At the PBE+D3(BJ) level, a substitutional oxygen impurity at the nitrogen site (next to 3 Ge) in ordered Ge1.5Si1.5N4 (R3) (1 out of 16) (remark: doubtful) shows a net spin moment of the cell of 0.407 μB and a largest spin moment on one atom of 0.024 μB.